| Crystal | Space group | Case | Method | Remark | Result |
|---|---|---|---|---|---|
| wurtzite AlN co-doped with Ga (8.33% of cation sites) and Gd (8.33% of cation sites) | - | stress-free, one quasi-random Al40Ga4Gd4N48 cell, lowest unconstrained path found for polarization reversal in 48 formula units | r2SCAN+rVV10 | not checked against measurements | energy barrier for polarization reversal 78.1 meV per formula unit |
| β-silicon nitride | - | Sn_Si center, neutral | r2SCAN + T-matrix | not checked against measurements; this method makes the pure crystal's conductivity far too high | lowest frequency of resonant phonon scattering, identified from phase shifts, sharp or broad 4.0 THz |
| bare Cu(111) surface | - | reaction AlMe2(OiPr) → AlMe(OiPr)* + Me* (dissociative adsorption), 0.88 nm² cell | rev-vdW-DF2//r2SCAN+rVV10 | not checked against measurements | adsorption energy of the reactant before it reacts (negative values mean binding) -1.14 eV; reaction energy relative to the separated reactants -0.96 eV |
| rearranged form of fluorinated α-Al2O3(1-102), with terminal F and bridging F, after adsorbing 3.3 HF per nm² | - | 1.22 nm² cell | r2SCAN+rVV10 | a rebuilt layer, which a real surface needn't reach; from a provisional projection | bond-averaged F-Al ICOHP for added F atoms with Al coordination number 2 -5.03 eV; average covalent bond order ICOBI between F and Al for newly added F bonded to 2 Al 0.36 |
| rutile tin dioxide | - | Pd_Sn center, net spin 0 μB at charge 0 and 1 μB at charge -1 | HSE06 hybrid DFT | such values missed their lab check | structural relaxation energy of the q = 0 state from the atomic positions of the q = -1 state 1.07 eV; HR factor, q = 0, starting at the q = -1 geometry 18; effective phonon energy ħΩ in charge state 0, along the 0/-1 configuration coordinate 54 meV; effective phonon energy ħΩ in charge state -1, along the 0/-1 configuration coordinate 48 meV; PL band width W(0 K) for hole capture by the -1 state 0.56 eV |
| monoclinic hafnium oxide | P2_1/c | Lu_Hf-Nb_Hf associate, in its lowest form at each charge | DD-r2SCAN | the supercell may bias an open shell's anisotropy; not checked against measurements | biaxial strain coefficient of the formation energy ((001) plane, tensile strain positive) in charge state +1, Fermi energy at the valence-band maximum -28 meV/%; strain sensitivity of the charged-state formation energy at the VBM, q = +1, uniaxial tensile stress along [100], signed per unit tensile strain 8 meV/% |
| a-In–Ga–Zn–O with cation ratio In:Ga:Zn = 3:1:1 | - | O atom (neighbours In at 2.15 Å (which has 5 O), In at 2.17 Å (5 O), In at 2.27 Å (6 O), In at 2.38 Å (6 O); 2.65 Å from the defect) at an O vacancy (charge +2; the missing O was bonded to 4 In; nearest metals In at 2.2 Å, In at 2.4 Å, In at 2.5 Å, In at 2.8 Å and Zn at 3.3 Å) | LAK on r2SCAN geometries | such values missed their lab check; a learned potential made the glass; includes a lasting rearrangement of the glass; the sign means little, as η is near 1 | ¹⁷O NMR quadrupolar coupling parameter C_Q 2.57 MHz; electric field gradient asymmetry parameter 1 |
| amorphous In-Zn oxide (In:Zn = 2:1) | - | In atom (bonded to 6 O; to 5 O without the defect; 3.24 Å from the defect) at interstitial H (charge -1; as a hydroxyl; nearest metals Zn at 2.4 Å, In at 2.6 Å, In at 2.7 Å, Zn at 2.8 Å and In at 2.9 Å) | r2SCAN meta-GGA | such values missed their lab check, which had only other elements; a learned potential made the glass; it may ionize in a larger cell; metals trap two of the electrons, and in HSE06 such forms are almost never as stable as charge +1; includes a lasting rearrangement of the glass | indium-115 quadrupolar coupling C_Q 285 MHz; electric field gradient asymmetry parameter 0.46 |
| the reaction Rh(CH2CHCH2)(CO)2* → Rh(CO)2* + CH2CHCH2* on Si-terminated MnP-type RhSi(011) (axes b < a < c) precovered with 3.8 N(CH3)2 per nm² | - | 1.58 nm² cell | RPBE//rev-vdW-DF2 | the saddle is mainly another motion than the bond's breaking; the reactant is unbound in this method, so this means little | transition-state energy relative to the adsorbed reactant 0.33 eV |
| gaseous CrO2I2 | - | name: diiododioxochromium | G0W0@ωB97X-D3(BJ)//ωB97X-D3(BJ) | not checked against measurements | IE of occupied level 13, numbered from the top with degenerate levels merged 29.3 eV |
| an SnS-type monolayer of SnGeSe2 (Ge and Se above, Sn and Se below) | - | uniform polarization reversal at fixed lattice, s is the path length over all atoms | r2SCAN+rVV10 | not checked against measurements | polar displacement of the metal atoms along the armchair direction at s = 0.18 Å 0.42 Å; polar displacement of the metal atoms along the armchair direction at s = 0.4 Å 0.27 Å; polar displacement of the metal atoms along the armchair direction at s = 0.64 Å 0.11 Å; polar displacement of the metal atoms along the armchair direction at s = 0.84 Å 0.14 Å; polar displacement of the metal atoms along the armchair direction at s = 1.02 Å 0.09 Å; polar displacement of the metal atoms along the armchair direction at s = 1.25 Å -0.09 Å |
| beta-Ga2O3 | C2/m | S on O's site, charge +1, spin 1/2, on the O site with 3 Ga at a mean 1.91 Å, about C1 symmetry, nucleus: O with 3 Ga at 1.87 to 2.06 Å, 2.54 Å from the atom with the most spin | HSE06 hybrid DFT | this charge is never the stable one | ¹⁷O A-tensor eigenvalue of smallest magnitude -32.2 MHz; oxygen-17 hyperfine interaction tensor eigenvalue with the middle absolute value -33.2 MHz; ¹⁷O HFC principal value Aii (greatest in magnitude) -161 MHz; core contribution to the ¹⁷O Fermi contact term 36.4 MHz |
| aqueous-phase oxidation by H2O2 of the Si-H bond in silicon modeled as a SiH(SiH3)2-H cluster | - | 6 further explicit waters, etchant at 1 mol/L, multistep oxidation | ωB97M-V/SMD//B3LYP-D4 | this method missed its lab check | gas-phase electronic component of the free-energy barrier at 25 °C 87.0 kJ/mol; solvation part of ΔG_act (continuum model, T = 25 °C) 7.9 kJ/mol; ΔZPVE term in ΔG‡ (25 °C) -0.9 kJ/mol; ΔH_therm contribution to ΔG‡(25 °C) -0.2 kJ/mol; entropic contribution (−TΔS‡) to the Gibbs free energy of activation at 25 °C 51.7 kJ/mol |
| Hf | P63/mmc | interstitial B, most stable site, B next to 6 Hf | r2SCAN meta-GGA | - | B LVM energy (lowest of 3 modes, fixed host) 71 meV; ħω_2 of B in the frozen host (ω1 ≤ ω2 ≤ ω3) 71 meV; highest vibrational mode energy ħω of B (host atoms fixed) 74 meV |
| pristine Ag(111) | - | ordered monolayer of the phosphonic acid C6H7O3P (R-PO(OH)2 → RPO3H* + ½ H2, R = phenyl), 3.47 molecules per nm², 1 per cell | optB88-vdW on rev-vdW-DF2 geometries | not checked against measurements | ΔE_rxn per molecule (vs uncoated surface + gas, negative if favourable) -1.58 eV |
| Q³ α-cristobalite SiO2(101) surface (4.9 SiOH nm⁻²) | - | band of the torsion of OH bonded to Si (one mode per cell) at the reacting site before the step Hf-O-H* + GaMe3 → Hf-O-GaMe2* + CH4 (earlier: HfCl4 binds at O-H and loses Cl as HCl, then H2O replaces the grafted group's Cl with OH, releasing HCl (three times)), 1.6 nm² cell | rev-vdW-DF2 | such values missed their lab check in r2SCAN+rVV10 | harmonic frequency 798 cm⁻¹ |
| a-In–Ga–Zn–O with cation ratio In:Ga:Zn = 2:1:3 | - | O atom (neighbours Ga at 1.84 Å (which has 4 O), In at 2.11 Å (5 O), In at 2.17 Å (5 O); 2.37 Å from the defect) at an O vacancy holding one H (charge +1; as H on metal; the missing O was bonded to 1 In, 1 Ga and 2 Zn; nearest metals Zn at 1.8 Å, Zn at 1.9 Å, In at 2.2 Å, Ga at 2.3 Å and Zn at 3.4 Å) | r2SCAN meta-GGA | such values missed their lab check; a learned potential made the glass; the sign means little, as η is near 1 | ¹⁷O NMR quadrupolar coupling parameter C_Q 2.70 MHz; electric field gradient asymmetry parameter 0.90 |
| tungsten disulfide | - | primary knock-on sulfur atom, 2H polytype, bonded to 3 W, 150-atom cell at 0 K, at r2SCAN+rVV10's lattice, kicked about 3° off [000-1], 128° from pointing at a bonded neighbour, on a line that passes 0.2 Å from the W atom 4.7 Å ahead, one trajectory after a recoil of 9.09 eV | r2SCAN molecular dynamics | - | t(E_pot,max) 122.1 fs; distance of the primary knock-on atom (PKA) from its initial position when the potential energy is highest 1.85 Å; S–S distance of closest approach in the simulation cell 1.87 Å; closest approach between any sulfur atom and any tungsten atom in the cell 2.22 Å; W–W distance of closest approach in the simulation cell 2.93 Å |
| hydroxylated (-111) surface of monoclinic ZrO2 with 4.5 bridging OH groups per nm² | - | Si atom (bonded to 2 Cl and Si, and to 2 O of the surface) of intact adsorbed Si2Cl6, coverage 0.75 per nm² | r2SCAN ΔSCF on r2SCAN+rVV10 geometries | not checked against measurements; partly dissociated, with a bond stretched by over 18%; a bond of the surface opens | Si 2p3/2 CLS vs. the Si site with 3 Cl and one Si as bonded neighbors in gas-phase Si2Cl6 -2.22 eV; ΔBE_initial-state(Si 2p3/2) vs. Si bonded to 3 Cl and Si in Si2Cl6(g) -0.98 eV; final-state contribution to the Si 2p3/2 core-level shift relative to Si bonded to 3 Cl and Si in gas-phase Si2Cl6 -1.24 eV |
| InAl3P4 | P-43m | La on Al's site, an ordered alloy | r2SCAN with HSE06 band edges | - | ZPL energy for electron capture by the +1 charge state 2.18 eV; reorganisation energy λ for electron capture by a centre of charge +1 0.30 eV; average phonon energy for electron capture in charge state +1 28 meV; classical electron capture barrier for charge state +1 3.01 eV; spectral width of the emission at T = 300 K (e⁻ capture, initial q = +1) 0.30 eV |
| a-InGaZnO4 terminated by OH at an areal density of 6.9 nm⁻² | - | band of the Ga-O stretch of OH bonded to Ga (the lower in wavenumber of 2 such; one mode per cell) at the reacting site after the step O-H* + AlMe3 → O-AlMe2* + CH4, 1.2 nm² cell | rev-vdW-DF2 | not checked against measurements; one small patch, and a learned potential made the glass; the product may have lower forms | IR band intensity per simulation cell (electric field along the surface normal) 6.2 km/mol |
| AlSc | Pm-3m | vacancy-assisted Y migration, starting from Y on Al's site and a vacancy of Al, whose lowest pair has Y moved to Sc's site | RPBE on r2SCAN geometries | not checked against measurements; the host rearranges differently round the pair and the lone vacancy | solute–vacancy binding enthalpy at 0 K (positive when the pair is bound) 0.60 eV |
| a-In–Ga–Zn–O with cation ratio In:Ga:Zn = 5:1:6 | - | O atom (bonded to 2 In and 2 Zn at 2.02 to 2.30 Å), defect-free, quenched sample 5 | r2SCAN with semicore states | such values missed their lab check; a learned potential made the glass | ¹⁷O NMR quadrupolar coupling parameter C_Q -2.60 MHz |
| ScF3(100), fivefold site | - | reaction Sc* + 3 F* + 3 Hdmae(g) → Sc vacancy + Sc(dmae)3(g) + 3 HF(g) (dmae = 2-dimethylaminoethoxide) at a top Sc atom (originally bonded to 5 F), 1.62 nm² cell | ωB97M-V//r2SCAN+rVV10 | r2SCAN+rVV10 missed its lab check on which materials etch; includes a rearrangement of the surface; the vacancy's form may be peculiar to r2SCAN+rVV10 | overall reaction energy, normalised to the number of atoms removed 5.27 eV |
| wurtzite gallium nitride | - | Ag_Ga center, charge +1, spin 3/2, about C3v symmetry, nucleus: Ga with 4 N at 1.93 to 1.95 Å, 3.24 Å from the atom with the most spin, mean of 6 alike | PBEsol on HSE06 geometries | - | e²qQ/h for ⁶⁹Ga 7.58 MHz; spin-up minus spin-down electron count in the atom's Voronoi cell 0.004 electrons |
| reactant complex of the gas-phase oxidative addition Ru(cymene) + Si2H6 → Ru(cymene)(SiH3)2 | - | triplet; cymene: p-cymene | ωB97X-V | - | scissile Si–Si bond distance 2.34 Å; Mayer BO for the Si-Si bond that undergoes cleavage 0.94; Ru–Si distance for the shorter bond formed in the reaction 5.36 Å; Ru–Si bond order (Mayer) for the shorter of the bonds formed in the reaction 0.00; internuclear distance R(Ru–Si) for the longer bond formed on going from reactants to products 5.83 Å; bond order from Mayer analysis of the longer Ru–Si bond formed on going from reactants to products 0.00 |
| amorphous In-Ga-Zn oxide (In:Ga:Zn = 2:1:1) | - | O atom (bonded to 3 In and 1 Ga; 2.59 Å from the defect) at an O vacancy holding one H (charge -1; as H on metal; the missing O was bonded to 1 In, 2 Ga and 1 Zn; nearest metals Ga at 1.6 Å, Ga at 1.6 Å, Zn at 2.1 Å, In at 2.1 Å and In at 3.7 Å) | r2SCAN meta-GGA | such values missed their lab check; a learned potential made the glass; it may ionize in a larger cell; metals trap two of the electrons, and in HSE06 such forms are almost never as stable as charge +1 | ¹⁷O NMR quadrupolar coupling parameter C_Q -2.90 MHz; electric field gradient asymmetry parameter 0.50 |
| Cl/Si(111) (1 ML, one Cl on each top Si) | - | F atom (bonded to Si of the surface; F-surface Si 1.60 Å) of reacted ClF3 (split into Cl (on Si), 2 × F (on Si) and Cl2FSi (with Cl2Si from the slab, with no bond to the surface)), coverage 0.87 per nm² | r2SCAN+rVV10 | other products may be lower | height along the surface normal, measured from the adsorbate-free slab's topmost heavy atom -0.5 Å |
| N3≡Ga• dangling bond near the SiO2/GaN polar-face interfaces | - | 0.7 Å into the GaN from interface 1, the Ga face, (0001), of GaN against SiO2, total charge 0, reaction: among the atoms of Ga• + H2S, a step that breaks Ga-O, Ga-O and S-H and forms Ga-H and Ga-S | r2SCAN+rVV10 | one path at one site in one model; a more direct path may be much lower; the top is that of the reactants' approach, before the bond breaks; not checked against measurements | forward energy barrier 0.58 eV; activation energy of the reverse reaction 1.70 eV |
| a-In–Ga–Zn–O with cation ratio In:Ga:Zn = 10:1:1 | - | Ga atom (bonded to 4 O; 3.20 Å from the defect) at interstitial H (charge -1; as a hydroxyl; nearest metals In at 2.7 Å, In at 2.8 Å, In at 2.8 Å, In at 3.0 Å and In at 3.0 Å) | HSE06 on r2SCAN geometries | such values missed their lab check; a learned potential made the glass; metals trap two of the electrons, and in HSE06 such forms are almost never as stable as charge +1; includes a lasting rearrangement of the glass; the sign means little, as η is near 1 | C_Q(⁷¹Ga) -15.5 MHz |
| zinc-blende gallium arsenide | - | W_i center, charge +2, spin 1, about C3v symmetry, nucleus: As with 4 Ga at 2.38 to 2.47 Å, 5.07 Å from the atom with the most spin, mean of 3 alike | PBEsol on HSE06 geometries | the isotropic part lacks core polarization; in a test radical the isotropic part was over 25% off the all-electron value | ⁷⁵As isotropic hyperfine coupling constant a_iso 15.1 MHz; ⁷⁵As anisotropic hyperfine constant b (A∥ = a + 2b) 4.54 MHz |
| slab model of the orthorhombic Pca21 Hf0.5Zr0.5O2 (111) surface (free-standing, 6 cation layers) | - | polar axis c, Hf and Zr in alternate planes, 1×2 cell, with 2 × (OH⁻ added on the positive face and H⁺ added on the negative face), doped with 2 La for Hf and 1 O vacancy per 91 Å² cell, dopants in the outermost cation layer at the polarization's negative face | r2SCAN on r2SCAN+rVV10 geometries | not checked against measurements; includes a lasting rearrangement of the host; sensitive to the arrangement of H | ΔE_vac(doped) − ΔE_vac(undoped) with ΔE_vac taken as positive minus negative polar face 0.55 eV |